First-principles data

We ran PBEsol on the band of the O-H stretch of weakly hydrogen-bonded OH bonded to Si (the higher in wavenumber of 2 such; 2 modes per cell) at the reacting site before the step O-H* + Hf(OEt)4 → O-Hf(OEt)3* + EtOH on (101)-oriented alpha-cristobalite SiO2 with 4.9 Q3 Si-OH surface sites per nm² (cell area 1.6 nm²) (remark: not checked against measurements; rough, from few k-points) and found that its in-plane IR intensity per cell (x + y) is 790 km/mol.
When the band of the antisymmetric N-H stretch of NH2 bonded to Si (the higher in wavenumber of 2 such; one mode per cell) at the reacting site after the step N-H* + MoO2Cl2 → N-MoO2Cl* + HCl on Si(100)-(2×1), with one NH2 and one H on each dimer, and every NH2 on the same side of the row (1.2 nm² cell) is calculated with rev-vdW-DF2 (remark: not checked against measurements; the product may have lower forms), the integrated IR absorption intensity per cell, polarised along the surface normal is 1.0 km/mol.